| compound | method | remark | Θ(O) [ML] |
|---|---|---|---|
| oxygen on Pt(111), after 3 L of O2 at 250 K | kinetic Monte Carlo on the mean of r2SCAN and BEEF-vdW | a saddle wasn't confirmed | 0.00 |
| chemisorbed O on 1 ML Pd/Ru(0001) after dosing 30 L of O₂ at 400 K | kinetic Monte Carlo on the mean of r2SCAN and BEEF-vdW | - | 0.00 |
| chemisorbed O on 1 ML Rh/Ir(111) after dosing 1000 L of O₂ at 280 K | kinetic Monte Carlo on r2SCAN (VASP, hop ceiling: 10) | - | 0.50 |
| oxygen on the (111) face of rhodium after a 10-langmuir dose of O₂ at 450 K | kinetic Monte Carlo on BEEF-vdW (VASP) | - | 0.42 |